DFT results

trigonal W2TiCN2 [No. 156]; HSE; shear modulus (Hill average): 253.7 GPa; Young's modulus (Hill average): 616.4 GPa; elastic constant C11: 712.9 GPa; elastic constant C12: 215.1 GPa; elastic constant C13: 138.0 GPa; elastic constant C33: 832.4 GPa
Sc3FeO [Pm-3m]; HSE12; net moment: 0.28 μB per atom